Computed values

Calculations on H2 adsorbed on amorphous MoO3 with 4.1 OH per nm² (a model of molybdenum's native oxide), carrying the product of O-H* + Mo(NtBu)2(NMe2)2 → O-Mo(NtBu)2(NMe2)* + HNMe2 (1.46 nm² cell) with r²SCAN+rVV10 (remark: not checked against measurements; one patch of a glass that a learned potential made) yield an energy change on adsorption of the intact molecule (negative if bound) of -0.10 eV. With r²SCAN+rVV10, we obtain for tris(cyclopentadienyl)lanthanum adsorbed on a full inhibitor layer of aniline (bound by aniline → C6H6N* + ½ H2; 2.7 per nm²), less one molecule per cell, on clean tungsten (110) surface (in-plane cell area 1.48 nm²) (remark: not checked against measurements) an energy change on adsorption of the intact molecule (negative if bound) of -1.95 eV. With RPBE//r²SCAN+rVV10, we obtain for H2 adsorbed on a full inhibitor layer of trichloro(propyl)silane (bound by Si(nPr)Cl3 → SiC3H7Cl2* + Cl*; 1.7 per nm²) on clean TiN (100) facet (in-plane cell area 1.78 nm²) (remark: r2SCAN+rVV10 missed its lab check on layers' densities and losses) an energy change on adsorption of the intact molecule (negative if bound) of 0.03 eV. Calculations on bis(hexafluoroacetylacetonato)copper adsorbed on a full inhibitor layer of (dimethylamino)trimethylsilane (bound by SiMe3(NMe2) + H* → SiC3H9* + C2H7N; 2.8 per nm²), less one molecule per cell, on amorphous SiO2 with 4.1×10¹⁴ OH/cm² (in-plane cell area 1.45 nm²) with r²SCAN+rVV10 (remark: not checked against measurements; one patch of a glass that a learned potential made; the slab has a lower form) yield an energy change on adsorption of the intact molecule (negative if bound) of -1.01 eV.